Ni3Si (Pm-3m), L12 structure, in tension along [100], other stresses relaxed
functional: r2SCAN
remark: run without spin, though a magnetic state lies lower at the highest stress; past the first instability in r2SCAN
separation of the neighboring nickel atoms pulled apart most under tensile loading to 35% strain: 2.852 Å